DFT results

Calculations on GdZrSb in I4/mmm with GGA-PBEsol yield a current-weighted electron mean free path at 300 K of 4.7 nm and a current polarization (j_maj − j_min)/(j_maj + j_min) of 26 %.

With GGA-PBEsol, we obtain for SrRuO3 in R-3c a current-weighted electron mean free path at 300 K of 4.5 nm and a current polarization (j_maj − j_min)/(j_maj + j_min) of -71 %.

With GGA-PBEsol, we obtain for GdH₂ in Fm-3m a current-weighted electron mean free path at 300 K of 8.6 nm and an absolute value of the transport spin polarization of 0.0 %.

Calculations on TbTiGe in I4/mmm with GGA-PBEsol yield a current-weighted electron mean free path at 300 K of 2.7 nm and a current polarization (j_maj − j_min)/(j_maj + j_min) of 39 %.